Simulation summary

We ran hybrid DFT (HSE06) on double perovskite Sr2ScReO6 and found that its max. abs. magnetic moment per Re atom (within atomic spheres) is 0.90 μB.
We ran r2SCAN shifted to the HSE06 gap on monoclinic Li2Ca3MgSi2N6 [C2/m, No. 12] and found that its optical absorption edge at 1 μm⁻¹ (direct transitions only) is 3.94 eV, its calculated absorption onset relative to the band gap is 0.02 eV, its optical absorption edge at 10 μm⁻¹ (direct transitions only) is 4.92 eV, its direct absorption coefficient at 589 nm is 0.00 per μm and its ideal solar cell efficiency for a 0.5 μm thick absorber with direct absorption only is 0.1 %.
We ran DFT (r2SCAN) on La3Rh4Al2 [C2/m] and found that its unscreened plasma frequency is 3.21 eV, its RMS Fermi velocity is 3.98 ×10⁵ m/s, its product of electrical resistivity ρ and carrier mean free path λ is 20.2 ×10⁻¹⁶ Ω m², its minimum plasma energy ħω_p is 2.57 eV, its largest principal plasma frequency is 3.94 eV and its ρ_0λ along the best axis is 15.3 ×10⁻¹⁶ Ω m².
When orthorhombic La3UO7 [Cmcm, No. 63] is calculated with r2SCAN+U, the magnitude of m_s(U) with SOC is 0.81 μB and the total spin magnetic moment with spin-orbit coupling is 0.93 μB per formula unit.
We ran DFT (r2SCAN) on the Mössbauer hyperfine parameters of 99Ru in tetragonal V2Ru3Pt [I41/amd, No. 141] and found that its average Mössbauer isomer shift (IS) referenced to ruthenium metal is 0.00 mm/s.
When monoclinic Zr2ZnAl2 [C2/m, No. 12] is calculated with DFT (r2SCAN) (remark: metallic, and in good metals electrons carry most of the heat), the B/G ratio is 1.80, the longitudinal sound velocity is 6.04 km/s, the shear sound velocity is 3.41 km/s, the average acoustic velocity is 3.79 km/s, the Debye temperature θ_D is 427 K and the minimum lattice thermal conductivity κ_min is 1.0 W/(m·K).
We ran r2SCAN+U on monoclinic Ba3FeTa2O9 [C2/m, No. 12] and found that its magnitude of m_s(Fe) with SOC is 3.51 μB.
When tetragonal Ba2OF2 [P42/mcm, No. 132] is calculated with DFT (r2SCAN), the modulus of rigidity is 12.7 GPa, the elastic modulus (E) is 33.7 GPa, the lateral contraction ratio ν is 0.33, the density is 4.38 g/cm^3, the bulk modulus (K) is 32.1 GPa and the A^U is 1.4.